Relaxed structures from a DFT study of a Ga vacancy near the interface of HfO2 on GaN(0001)

They can include metastable forms and reference structures, such as a clean host or a free molecule. Learned potentials proposed many of the starting structures, and made any amorphous part.

A periodic cell (Ga149H8Hf72N150O146, charge +1, net moment 2 μB), relaxed in HSE06:
525
Lattice="11.037 11.47 0 -11.92 11.47 0 0.3635 -0.1144 23.3649" pbc="T T T"
N 0.996 10.288 0.047
N 0.605 1.643 0.12
N -2.501 2.627 0.124
N 4.837 6.439 0.138
N -1.229 7.878 0.069
N -10.496 10.299 0.096
N -5.197 11.921 0.114
N 6.269 11.913 0.062
N -2.974 14.107 0.14
N -6.143 14.903 0.112
N 5.323 14.914 0.091
N -1.675 19.386 0.099
N 2.589 4.034 0.17
N -0.474 4.718 0.198
N -6.633 6.456 0.221
N 1.828 7.091 0.225
N -4.503 8.663 0.224
N 6.982 8.662 0.174
N -7.34 9.384 0.245
N 4.135 9.368 0.156
N 0.171 13.203 0.227
N 2.139 15.485 0.19
N -0.963 16.223 0.224
N 1.391 18.534 0.154
N -3.479 5.659 0.296
N -2.135 10.973 0.29
N 9.331 10.965 0.308
N -8.263 12.5 0.288
N 3.22 12.499 0.34
N -3.922 17.142 0.29
Ga 0.518 8.483 0.706
Ga -2.667 9.108 0.664
Ga -8.705 10.635 0.746
Ga 2.792 10.644 0.736
Ga 3.928 16.098 0.749
Ga 0.115 19.937 0.695
Ga -3.115 20.582 0.706
Ga -3.94 3.816 0.793
Ga 4.401 4.627 0.762
Ga -1.649 6.115 0.817
Ga 5.824 10.093 0.808
Ga -3.427 12.347 0.816
Ga 8.035 12.341 0.781
Ga 4.95 13.151 0.845
Ga -4.37 15.294 0.815
Ga 0.815 16.777 0.823
Ga -2.096 17.626 0.844
Ga -0.735 2.937 0.872
Ga 1.248 5.309 0.86
Ga 6.617 6.903 0.929
Ga 3.56 7.673 0.942
Ga -5.649 10.103 0.862
Ga -0.311 11.484 0.894
Ga -6.527 13.14 0.867
Ga -9.662 13.7 0.915
Ga -1.196 14.43 0.887
Ga -4.856 6.888 0.966
Ga -11.806 11.42 0.955
Ga 1.835 13.728 0.973
Ga 3.07 19.12 0.952
N 4.451 4.609 2.746
N 0.508 8.429 2.699
N -2.594 9.166 2.691
N 8.88 9.169 2.71
N -8.746 10.712 2.748
N 2.735 10.701 2.727
N 8.03 12.257 2.743
N 0.074 19.899 2.709
N -0.787 3.017 2.82
N -3.896 3.836 2.765
N 1.364 5.347 2.799
N -1.695 6.121 2.777
N 6.661 6.886 2.839
N 3.582 7.658 2.849
N -5.654 10.004 2.812
N 5.822 10.001 2.766
N -0.367 11.456 2.817
N -3.449 12.26 2.769
N -6.544 13.04 2.799
N 4.947 13.042 2.781
N -9.642 13.752 2.832
N -1.244 14.506 2.84
N -4.345 15.315 2.783
N 4.014 16.079 2.755
N 0.918 16.825 2.791
N -2.145 17.61 2.798
N -4.805 6.883 2.869
N -7.908 7.661 2.869
N -11.848 11.455 2.858
N 1.847 13.76 2.885
Ga -2.577 2.554 3.417
Ga 2.708 4.086 3.418
Ga -0.396 4.827 3.424
Ga -3.454 5.611 3.434
Ga -6.584 6.369 3.447
Ga 4.898 6.369 3.446
Ga 1.794 7.146 3.404
Ga -1.262 7.923 3.363
Ga -4.337 8.694 3.406
Ga 7.131 8.696 3.397
Ga -7.424 9.457 3.416
Ga 4.061 9.461 3.402
Ga -10.493 10.175 3.414
Ga 0.978 10.185 3.389
Ga -2.149 10.935 3.381
Ga 9.315 10.941 3.398
Ga -5.206 11.769 3.433
Ga 6.272 11.767 3.408
Ga -8.301 12.473 3.422
Ga 3.189 12.475 3.407
Ga -3.017 14.032 3.43
Ga -6.119 14.83 3.41
Ga 5.361 14.831 3.404
Ga 2.265 15.572 3.425
Ga -0.832 16.309 3.427
Ga -3.9 17.094 3.436
Ga 1.349 18.609 3.422
Ga -1.693 19.404 3.38
Ga 0.516 1.765 3.482
Ga 0.07 13.24 3.463
N -1.258 7.902 5.335
N 4.063 9.429 5.348
N 0.964 10.184 5.342
N -2.14 10.943 5.344
N 0.517 1.777 5.415
N -2.567 2.543 5.381
N 2.725 4.075 5.372
N -0.379 4.83 5.382
N -3.451 5.608 5.387
N -6.55 6.376 5.396
N 4.925 6.37 5.39
N 1.823 7.131 5.363
N -4.336 8.665 5.37
N 7.146 8.665 5.355
N -7.424 9.432 5.376
N -10.51 10.185 5.375
N 9.341 10.948 5.356
N -5.21 11.729 5.378
N 6.277 11.725 5.352
N -8.303 12.48 5.371
N 3.186 12.479 5.35
N 0.069 13.247 5.402
N -3.013 14.014 5.389
N -6.106 14.794 5.365
N 5.384 14.796 5.363
N 2.28 15.56 5.381
N -0.816 16.309 5.39
N -3.898 17.082 5.39
N 1.382 18.606 5.383
N -1.69 19.382 5.354
Ga 2.293 2.284 5.997
Ga -0.809 3.054 6.036
Ga -3.886 3.824 6.01
Ga 4.491 4.588 6.003
Ga 1.389 5.342 5.99
Ga -1.687 6.125 6.006
Ga -4.78 6.884 6.017
Ga 6.696 6.894 6.008
Ga -7.882 7.649 6.003
Ga 3.596 7.658 5.984
Ga 0.497 8.411 5.979
Ga -2.575 9.168 6.005
Ga 8.903 9.172 6.013
Ga -5.658 9.935 6
Ga 5.825 9.94 5.991
Ga -8.745 10.695 6.009
Ga 2.735 10.696 5.974
Ga -0.372 11.452 5.976
Ga 11.106 11.45 5.999
Ga -3.442 12.22 6.005
Ga 8.032 12.221 6.01
Ga -6.534 12.998 5.987
Ga 4.952 12.993 5.971
Ga 1.854 13.755 5.969
Ga -1.247 14.528 6.026
Ga -4.335 15.291 6
Ga 4.052 16.06 5.998
Ga 0.95 16.823 6.013
Ga -2.125 17.6 6.002
Ga 0.067 19.877 6.016
N 2.301 2.281 7.943
N 3.593 7.639 7.947
N 0.497 8.4 7.933
N 5.836 9.912 7.924
N 2.73 10.69 7.898
N -0.373 11.46 7.925
N -6.52 12.977 7.934
N 4.969 12.967 7.911
N 1.857 13.749 7.912
N 4.071 16.048 7.942
N -0.791 3.05 8.01
N -3.861 3.818 7.974
N 4.513 4.581 7.959
N 1.402 5.324 7.951
N -1.675 6.115 7.972
N -4.77 6.869 7.991
N 6.695 6.877 7.982
N -2.572 9.162 7.965
N 8.914 9.168 7.975
N -5.659 9.914 7.954
N -8.741 10.693 7.963
N 11.115 11.462 7.954
N -3.439 12.2 7.963
N 8.044 12.201 7.965
N -1.238 14.523 8.003
N -4.324 15.272 7.956
N 0.961 16.817 7.979
N -2.12 17.586 7.965
N 3.164 19.106 7.97
N 0.073 19.87 7.975
Ga 2.746 4.06 8.547
Ga 1.831 7.128 8.504
Ga 0.97 10.196 8.514
Ga 3.194 12.468 8.523
Ga 5.39 14.747 8.529
Ga 2.305 15.522 8.533
Ga 0.55 1.757 8.593
Ga -0.362 4.853 8.622
Ga -3.428 5.608 8.618
Ga 4.908 6.386 8.552
Ga -1.259 7.897 8.622
Ga -4.331 8.663 8.627
Ga 7.145 8.675 8.625
Ga -7.416 9.414 8.601
Ga 4.063 9.433 8.62
Ga -2.106 10.931 8.612
Ga 9.371 10.94 8.636
Ga -5.21 11.686 8.579
Ga 6.267 11.676 8.59
Ga -8.285 12.485 8.559
Ga 0.113 13.222 8.563
Ga -3.013 13.979 8.576
Ga 8.469 13.972 8.59
Ga -6.09 14.752 8.558
Ga -0.803 16.322 8.616
Ga -3.885 17.063 8.563
Ga 4.487 17.829 8.599
Ga 1.403 18.603 8.604
Ga -1.696 19.367 8.624
Ga 0.518 21.664 8.571
O 1.568 7.017 10.373
N 0.968 10.187 10.44
N 3.203 12.5 10.439
N 2.78 4.059 10.498
N 4.082 9.53 10.472
N -5.194 11.648 10.527
N 6.304 11.66 10.538
N -8.266 12.505 10.494
N 0.141 13.215 10.536
N -6.065 14.699 10.506
N 5.411 14.725 10.454
N 2.335 15.514 10.472
N -3.865 17.023 10.514
N 0.52 21.675 10.51
N 0.587 1.765 10.568
N -0.349 4.841 10.622
N -3.403 5.602 10.615
N 4.964 6.265 10.587
N -1.258 7.9 10.581
N -4.338 8.657 10.583
N 7.155 8.659 10.59
N -7.43 9.416 10.564
N -2.08 10.926 10.577
N 9.409 10.941 10.606
N -3.014 13.948 10.559
N 8.479 13.94 10.573
N -0.782 16.31 10.624
N 4.466 17.817 10.572
N 1.391 18.593 10.59
N -1.687 19.356 10.577
Ga 0.536 8.447 11.039
Ga 2.76 10.682 11.029
Ga -1.215 14.481 11.033
Ga 7.141 15.252 11.048
Ga -0.78 3.027 11.057
Ga 1.478 5.294 11.113
Ga -4.784 6.874 11.148
Ga 6.81 6.869 11.118
Ga -8.749 10.726 11.082
Ga -3.449 12.126 11.143
Ga 4.965 12.938 11.117
Ga 1.938 13.736 11.093
Ga -4.33 15.253 11.085
Ga 4.102 15.979 11.095
Ga 1.045 16.757 11.108
Ga 0.064 19.919 11.117
Ga 2.36 2.286 11.16
Ga 5.733 9.896 11.214
Ga -0.305 11.421 11.19
Ga 8.017 12.12 11.178
Ga -6.491 12.92 11.169
Ga -7.39 15.885 11.178
Ga 3.151 19.121 11.216
Ga -1.651 6.153 11.315
Ga -2.572 9.159 11.309
Ga 8.926 9.16 11.322
Ga -5.677 9.911 11.254
Ga 11.163 11.456 11.261
Ga -2.14 17.591 11.254
N 4.164 6.942 11.393
O 0.856 8.433 12.849
O 2.49 10.941 12.828
O -0.847 2.812 12.918
O 6.477 6.688 12.927
H -2.606 9.213 12.875
H 8.942 9.227 12.872
O -8.952 11.061 12.865
O 4.902 12.688 12.91
O -1.296 14.182 12.87
O 7.114 15.154 12.915
O 4.316 15.594 12.919
O 1.571 16.734 12.941
O 1.772 5.329 12.967
O -4.988 6.779 12.992
O -6.489 12.702 12.977
O 2.041 13.814 12.989
O -4.404 15.167 12.985
O -7.28 15.711 13.029
O -2.528 17.753 13.028
O 0.251 20.081 12.998
O 2.423 2.525 13.061
O -5.758 9.847 13.119
O 5.641 9.769 13.134
O -0.095 11.432 13.075
O -11.552 11.57 13.136
O 7.87 12.044 13.143
O -3.572 12.052 13.069
O 3.004 19.299 13.114
O -1.389 6.373 13.229
Hf 0.232 13.28 13.947
Hf -3.055 13.907 13.868
Hf 8.427 13.902 13.852
Hf 1.104 18.496 13.935
Hf 0.686 1.934 14.04
Hf 0.62 6.688 13.964
Hf 5.681 8.075 14.147
Hf 3.459 12.199 14.086
Hf -5.641 16.425 14.139
Hf 5.899 16.424 14.121
Hf -6.255 7.906 14.21
Hf 1.18 10.042 14.24
Hf -7.915 12.223 14.198
Hf -10.207 10.187 14.322
Hf 2.817 15.728 14.264
Hf 3.105 4.358 14.419
Hf -4.568 10.995 14.545
O 4.192 17.398 14.569
O 4.56 6.088 14.718
Hf 6.999 11.127 14.793
O -0.475 17.452 14.786
O 7.252 8.998 14.871
Hf -2.517 17.61 14.944
O -2.591 4.018 15.045
O -4.669 8.986 15.033
O -2.615 15.515 14.994
O 2.991 10.323 15.143
O 1.5 12.281 15.142
O 0.974 14.834 15.092
Hf -2.214 6.066 15.22
O -8.344 10.396 15.163
O -9.99 12.255 15.15
O -1.026 1.777 15.312
O 2.105 6.044 15.319
O 0.899 8.184 15.271
O -1.451 13.16 15.299
O 1.463 3.347 15.404
O -0.295 5.531 15.378
O -4.237 6.297 15.437
O -7.847 13.895 15.427
O 3.554 13.954 15.373
O -4.562 17.727 15.376
O 5.095 11.81 15.481
O -4.116 13.237 15.521
O 1.979 17.336 15.469
O 1.031 19.726 15.509
O -6.25 11.748 15.559
O 7.317 13.137 15.551
O 4.565 8.452 15.836
O -0.132 10.261 15.76
O -0.534 21.611 15.783
O -2.985 10.712 15.912
O 8.676 10.812 15.939
O -5.8 15.487 15.856
O 5.62 15.482 15.857
O -7.144 8.293 16.145
O -1.883 7.857 16.222
O -2.137 19.364 16.154
Hf 0.313 16.327 16.311
Hf 3.634 6.826 16.498
O 3.181 4.539 16.708
Hf -3.656 8.845 16.745
Hf 8.084 8.92 16.712
Hf -1.239 11.601 16.703
Hf 10.418 11.674 16.674
Hf -5.863 13.615 16.717
Hf 5.438 13.624 16.707
Hf 4.197 10.356 16.759
Hf -2.372 3.009 16.883
Hf 1.042 4.917 16.86
O 6.341 10.145 16.949
Hf -7.257 10.299 16.883
Hf 2.085 13.509 16.877
Hf -2.629 14.505 16.851
Hf -9.278 13.629 16.969
O -2.67 16.74 17.036
O -2.566 5.211 17.126
Hf 0.012 8.523 17.069
Hf 2.653 18.486 17.052
Hf -0.383 20 17.138
O -5.282 10.022 17.27
O 1.96 15.606 17.267
O 5.148 5.98 17.397
O 4.178 17.235 17.362
O -0.545 3.821 17.51
O 0.363 12.777 17.547
Hf -4.833 16.846 17.504
O 0.045 17.935 17.538
O 0.901 1.29 17.56
Hf -4.744 5.335 17.555
O 1.978 8.832 17.609
O -0.785 15.223 17.569
O 3.029 11.833 17.663
O -8.369 11.905 17.67
O -4.384 14.726 17.695
O 0.184 6.48 17.784
O 6.904 14.635 17.753
O -4.445 7.373 17.936
O 7.298 7.461 17.858
O 1.64 20.238 17.93
O 9.403 12.88 18.009
O -0.884 10.09 18.144
O -2.12 12.904 18.05
O 3.856 14.106 18.104
O 5.54 12.181 18.249
O -7.58 14.185 18.194
O -1.235 21.625 18.152
O -5.786 12.326 18.356
O 1.786 3.545 18.516
O 2.988 6.568 18.506
O 4.487 9.552 18.631
Hf 4.007 4.741 18.678
O -3.298 9.556 18.738
O 8.234 9.648 18.667
Hf -1.665 17.049 18.822
Hf -1.48 5.493 18.856
O -7.123 9.926 18.928
Hf 3.244 16.015 18.864
Hf 0.021 2.405 19.078
Hf 6.367 10.468 19.076
O 2.503 17.964 19.121
O -1.689 19.088 19.136
Hf -0.421 13.777 19.231
O 5.261 16.13 19.231
O -5.979 16.157 19.237
O -3.628 17.139 19.227
O -3.437 5.576 19.34
O -1.536 7.499 19.297
Hf -5.081 10.522 19.253
Hf 2.83 8.656 19.393
O 1.505 14.545 19.494
Hf 3.866 12.438 19.611
Hf -7.512 12.471 19.617
O -1.542 3.609 19.681
O -1.811 15.228 19.721
Hf -3.627 7.555 19.848
Hf -8.683 8.959 19.816
Hf -3.923 19.066 19.797
Hf 9.674 10.543 19.904
Hf -1.812 10.412 19.953
O -0.073 0.66 20.199
O 2.485 10.511 20.189
O -0.43 11.968 20.228
O 6.47 8.877 20.395
O 7.901 11.621 20.363
O -5.084 8.886 20.488
O -9.016 10.772 20.53
O -3.515 11.614 20.456
O 1.403 7.783 20.721
O 5.269 11.374 20.656
O -9.191 13.211 20.747
O 5.062 13.838 20.701
O -6.14 11.483 20.811
O -6.363 13.897 20.78
O 0.884 19.324 20.82
O 3.859 4.707 20.854
O 4.059 7.744 20.865
O -0.208 9.713 21.044
O 3.398 16.099 21.001
O -2.84 20.327 21.041
O 1.365 5.198 21.074
O -7.522 7.935 21.114
Hf -5.711 15.822 21.15
Hf 5.746 15.795 21.104
O -1.852 17.427 21.129
O 0.258 2.912 21.166
O -1.407 5.763 21.156
O -2.449 8.78 21.155
O 2.424 12.844 21.165
O 0.783 16.552 21.194
O -0.68 21.416 21.155
O -4.754 6.424 21.317
Hf -0.675 7.718 21.252
O 7.46 14.728 21.302
O -3.961 14.848 21.309
O -5.076 17.925 21.256
Hf -1.084 19.32 21.307
Hf 1.121 11.197 21.411
Hf 6.627 12.718 21.443
O -0.379 14.2 21.36
Hf 2.2 17.828 21.436
Hf -10.53 11.538 21.54
Hf -4.76 12.791 21.531
Hf 2.164 3.488 21.588
Hf 2.675 6.498 21.607
Hf 1.556 14.725 21.602
Hf -1.477 3.827 21.702
Hf -1.896 15.439 21.745
Hf 5.737 8.019 22.013
Hf -5.779 8.023 22.142
H -1.74 10.91 22.642
H -7.856 12.46 22.639
H -3.225 5.755 22.668
H 9.776 10.833 22.661
H 3.506 12.503 22.693
H -3.66 17.249 22.662
